Calculated properties

Formula  Space group  Case  Theory  Remark  Energy relative to zinc blende [meV atom⁻¹]
rhombohedral GaP  R$\bar{3}$m  -  RPBE+D3  -  109.4
cubic ZnSe  Fm$\bar{3}$m  -  r2SCAN+rVV10  doubtful: it includes the strain energy of another functional's geometry  289.4
cubic MnN  Fm$\bar{3}$m  -  DFT (PBE)  doubtful: it includes the strain energy of another functional's geometry  108.4
wurtzite BP  P6$_3$mc  -  DFT (PBEsol)  -  9.59
B1 CdO  -  -  r2SCAN+D4  -  -115.6
hexagonal CdS  P$\bar{6}$m2  -  TPSS  doubtful: it includes the strain energy of another functional's geometry  257.1
rock-salt AlP  Fm$\bar{3}$m  -  GFN1-xTB (tight binding)  -  183.9
6H-SiC  P63mc  started as P63mc  PET-MAD-S 1.6 (machine-learned potential)  -  3.00
B1 ZnS  -  -  r2SCAN+D3(BJ)  -  294.0
NaCl-type HgO  -  -  MACE-MPA-0 (machine-learned potential)  -  36.17
ZnO  P63/mmc  -  rigid-ion Morse (force field)  doubtful: it includes the strain energy of another functional's geometry  320.5
orthorhombic AlAs  Cmcm  -  WC  doubtful: it includes the strain energy of another functional's geometry  212.7
cubic BeS  Fm$\bar{3}$m  -  DFT (PBEsol)  -  490.9
SnGe  P63/mmc  -  PET-MAD-S 1.6 (machine-learned potential)  -  310.4
wurtzite BeSe  -  -  DFT-LDA  doubtful: it includes the strain energy of another functional's geometry  5.85
WZ GaAs  -  -  DFT (PBE)  doubtful: it includes the strain energy of another functional's geometry  12.48